Calculated properties

NbMo2 (space group Cmmm), on the lattice of WMo2; HISS; calculated band gap 0.00 eV